DFT results

* rhombohedral AlLaO3 in No. 167, Mg_Al–H_i center, charge 0: r2SCAN (remark: such values missed their lab check, which had only other elements) Al 2p binding energy shift relative to defect-free bulk in the initial-state approximation (single atom 4.2 Å from the defect centre) -0.19 eV, Al 2p binding energy shift relative to defect-free bulk in the initial-state approximation (single atom 4.6 Å from the defect centre) -0.21 eV
* alpha-Al2O3, Ga_Al–Si_Al center, charge -1: r2SCAN (remark: such values missed their lab check, which had only other elements) ΔEB(Al 2p) relative to the perfect crystal (initial state, mean of 3 atoms 3.0 Å from the defect centre) -0.36 eV, ΔEB(Al 2p) relative to the perfect crystal (initial state, mean of 2 atoms 3.8 Å from the defect centre) -0.52 eV